| Compound | Space group | System | Theory | Calculated band-gap energy [eV] |
|---|---|---|---|---|
| triclinic C4H12I4N2 | No. 2 | at 3 GPa | mTASK | 2.61 |
| tetragonal Na5HCl4 | No. 139 | - | GW (G0W0 from r²SCAN) | 6.55 |